Simulation summary

a-InGaZnO$_4$ at a low density of 5.24 g/cm³, metal atom (of those within 4 Å) whose 1s level changes most at interstitial H (charge +1); HSE06 ΔSCF on r²SCAN geometries (remark: not checked against measurements; a learned potential made the glass; without the cell's charged background, about 0.2 eV higher per unit of positive charge; some sites include a lasting rearrangement of the glass); core-level Zn 2p binding-energy shift (relative to its element's mean in the defect-free film, mean over the 4 sites where it's bonded to 3 O): 0.63 eV; core-level Zn 2p binding-energy shift (relative to its element's mean in the defect-free film, mean over the 10 sites where it's bonded to 4 O): 0.29 eV